Calculated properties

MACE-MPA-0 (machine-learned potential) predicts that MgTa₂C (#194) has a volume per atom of 15.5 Å³ per atom.